Computed values

- rhombohedral GaAlO3 in R32, R32 atomic arrangement with 12% mixed pairs: SevenNet-l3i5 (machine-learned potential) ΔE_f -2.41 eV/atom
- HfMoO5 in I4mm: PBE ΔE_f -2.44 eV/atom
- trigonal Cd4S3Se in P3m1: SCAN ΔE_f -0.75 eV/atom
- cubic Mn6MgInC2 in Fm-3m, FM: PBEsol ΔE_f -0.02 eV/atom
- Li2InPb in P63/mmc: r2SCAN ΔE_f -0.19 eV/atom
- rhombohedral Cd3HgSe4 in R-3m: LDA (remark: doubtful: it includes the strain energy of another functional's geometry) ΔE_f -0.35 eV/atom
- zinc blende SiGe in F-43m: r2SCAN (remark: doubtful: it includes the strain energy of another functional's geometry) ΔE_f 0.02 eV/atom
- monoclinic IrRuNi2Si4 in Pm: SevenNet-0 (machine-learned potential) ΔE_f -0.61 eV/atom
- tetragonal Pd2GeSi in P4/mmm: PBEsol ΔE_f -0.36 eV/atom
- triclinic CdTaVO6 in P-1, P-1 atomic arrangement with 67% mixed pairs: r2SCAN (remark: doubtful: it includes the strain energy of another functional's geometry) ΔE_f -2.51 eV/atom
- tetragonal Li2BaSrF6 in P4/mmm: PET-MAD-S 1.6 (machine-learned potential) ΔE_f -3.82 eV/atom
- Pb5S3Te2 in R-3m: SevenNet-l3i5 (machine-learned potential) ΔE_f -0.48 eV/atom
- hexagonal Zr2TiN in P6_3/mmc: PBE (remark: doubtful: it includes the strain energy of another functional's geometry) ΔE_f -0.82 eV/atom
- cubic Zn4Te3Se in Pm-3m: PBE ΔE_f -0.20 eV/atom
- TmPdCoGe2 in P4/nmm: PBE ΔE_f -0.64 eV/atom
- SnSi4C5 in I-4m2: PBEsol ΔE_f 0.00 eV/atom
- monoclinic Sc2MnNiO6 in P2_1/c: PBE+U ΔE_f -2.77 eV/atom
- tetragonal SrTi2GeO6 in P4/mmm: PBEsol ΔE_f -2.66 eV/atom
- rhombohedral Ti2FePt3 in R-3m: PBEsol (remark: doubtful) ΔE_f -0.51 eV/atom
- tetragonal Ru2Ge3: PBE (remark: doubtful: it includes the strain energy of another functional's geometry) ΔE_f -0.33 eV/atom
- monoclinic In4B3P7 in Cm: PBE ΔE_f -0.03 eV/atom
- trigonal MgZnO2 in P3m1: r2SCAN ΔE_f -2.25 eV/atom
- rock salt niobium(III) nitride: optB88-vdW ΔE_f -1.19 eV/atom [observed: NbN (phase not stated): formation enthalpy = -56.2 kcal/mol (298 K)]
- rhombohedral ScGaN2 in R-3m: PBEsol ΔE_f -1.11 eV/atom
- trigonal Ga2Al2N3Sb in P3m1: PET-OMat-S (machine-learned potential) ΔE_f -0.68 eV/atom
- tetragonal WRu2Co in P4/mmm: MACE-MPA-0 (machine-learned potential) ΔE_f -0.02 eV/atom
- monoclinic HgZnSnSe2S2 in C2: PET-OMAD-S (machine-learned potential) ΔE_f -0.40 eV/atom
- rhombohedral TlGeI3 in R3m: MS2 (remark: doubtful: it includes the strain energy of another functional's geometry) ΔE_f -0.47 eV/atom
- trigonal Cd2Sb2O5 in P-3m1: SevenNet-l3i5 (machine-learned potential) (remark: doubtful: it includes the strain energy of another functional's geometry) ΔE_f -0.93 eV/atom
- rhombohedral YInO3 (yttrium indate) in R3c: MACE-MPA-0 (machine-learned potential) ΔE_f -2.68 eV/atom
- tetragonal GeZrTa2O8 in P-4m2: PBE ΔE_f -2.49 eV/atom
- tetragonal Tl2Ba2CuO6 (TBCCO-2201) in I4/mmm: MACE-MPA-0 (machine-learned potential) ΔE_f -1.54 eV/atom